At the LAK on r2SCAN geometries level, an O atom (bonded to 3 In; 3.98 Å from the defect) at interstitial H (charge +1; as a hydroxyl; nearest metals In at 2.6 Å, Ga at 2.6 Å, In at 2.7 Å, Ga at 2.8 Å and In at 2.8 Å) in amorphous In-Ga-Zn oxide (In:Ga:Zn = 2:1:1) (remark: such values missed their lab check; a learned potential made the glass) shows a ¹⁷O NMR quadrupolar coupling parameter C_Q of -2.53 MHz.
At the r2SCAN with semicore states level, an O atom (bonded to 1 In, 1 Ga and 1 Zn at 1.86 to 2.11 Å) in InGaZnO4 (amorphous) (defect-free, melt-quenched sample 8) (remark: such values missed their lab check; a learned potential made the glass) shows a ¹⁷O NMR quadrupolar coupling parameter C_Q of 4.36 MHz.